Simulation summary

compound, symmetry, system, functional, remark, result
hcp Li, -, +1.8% shear strain between [11-20] and [1-100], PET-OMat-S (machine-learned potential), -, strain energy 0.050 meV per atom; stress in shear 0.058 GPa
MgGeN2, P21/c, "+2% biaxial strain in the (010) plane, other dimensions held", GGA-PBEsol, -, strain energy 8.499 meV per atom; average in-plane stress (tensile positive) 5.803 GPa
anatase TiO2, I41/amd, -0.75% uniaxial strain along [001], rev-vdW-DF2, -, strain energy 0.231 meV per atom; uniaxial normal stress (compression negative) -0.861 GPa
Pb2ZrGeN4, Cm, -3% biaxial strain in the (100) plane, PET-MAD-S 1.6 (machine-learned potential), -, strain energy 13.47 meV per atom; average in-plane stress (tensile positive) -4.450 GPa
VO2(B), C2/m, +6.75% shear strain between [010] and [100], MACE-MPA-0 (machine-learned potential), -, strain energy 6.432 meV per atom; stress in shear 2.601 GPa
TiSiO₄, No. 65, -1.5% uniaxial strain along [100], MACE-MPA-0+D3(BJ) (machine-learned potential), -, strain energy 2.838 meV per atom; uniaxial normal stress (compression negative) -6.706 GPa
24R-SiC, -, +0.75% uniaxial strain along [0001], PET-MAD-S 1.6 (machine-learned potential), -, strain energy 0.812 meV per atom; uniaxial normal stress (compression negative) 3.496 GPa
Al₃NP₂, No. 21, "+2% uniaxial strain along [100], other dimensions held", MACE-MPA-0 (machine-learned potential), -, strain energy 2.690 meV per atom; uniaxial normal stress (compression negative) 2.586 GPa
AlGaInSb₃, No. 156, -2% uniaxial strain along [1-100], PET-MAD-S 1.6+D3(BJ) (machine-learned potential), -, strain energy 2.562 meV per atom; uniaxial normal stress (compression negative) -1.313 GPa
FePI, No. 31, -1% uniaxial strain along [010], PBEsol+U, -, strain energy 0.737 meV per atom; uniaxial normal stress (compression negative) -1.339 GPa
Sn2GeMgO4, -, "sheet, +1.6% uniaxial strain along a shortest lattice vector", PET-OMAD-S (machine-learned potential), -, "strain energy 0.877 meV per atom; in-plane uniaxial stress (+ tensile, − compressive) 0.500 N/m"
ordered CoGe₀.₂₅Si₀.₇₅, No. 146, -1.5% biaxial strain in the (0001) plane, r²SCAN, -, strain energy 6.702 meV per atom; average in-plane stress (tensile positive) -6.664 GPa
AlGa₂P₃, No. 36, +1.6% biaxial strain in the (100) plane, PET-OMat-S (machine-learned potential), -, strain energy 5.565 meV per atom; average in-plane stress (tensile positive) 2.632 GPa
CoNiGeSi, P21, -1.5% biaxial strain in the (100) plane, PW91, doubtful: it includes the strain energy of another functional's geometry, strain energy 4.103 meV per atom
Sn₂Cu₃Ni₃, No. 6, -3% biaxial strain in the (001) plane, PET-OMat-S (machine-learned potential), -, strain energy 14.12 meV per atom; average in-plane stress (tensile positive) -5.098 GPa
Y₂Ba₃S₆, No. 139, +1.12% shear strain between [100] and [001], PET-MAD-S 1.6+D3(BJ) (machine-learned potential), -, strain energy 0.158 meV per atom; stress in shear 0.146 GPa